1. CdF$_2$(111) surface, reaction Cd* + 2 F* + SiBr4(g) → Cd vacancy + CdFBr(g) + SiFBr3(g) at a top Cd atom (originally bonded to 7 F), 1.50 nm² cell: RPBE//r²SCAN+rVV10 (remark: r2SCAN+rVV10 missed its lab check on which materials etch) overall reaction energy per removed atom 0.94 eV